Computed values

GGA-PBE gives Ag2AuCl3 (P-3m1) (remark: doubtful: the gap is so narrow that the bands may be crossed or inverted) a calculated minimum direct band gap of 0.312 eV.